First-principles data

* SrAu2SiSe4 (I222): r2SCAN+rVV10 total magnetic moment per atom 0.00 Bohr magnetons per atom
* HfGa5Al2B4 (hafnium gallium aluminum boride) (P-3m1): GGA-PBEsol total magnetic moment per atom 0.00 Bohr magnetons per atom
* CsCuS2 (cesium copper sulfide) (Cmcm): r²SCAN total magnetic moment per atom 0.00 Bohr magnetons per atom
* NaB5C (P4mm): r²SCAN total magnetic moment per atom 0.00 Bohr magnetons per atom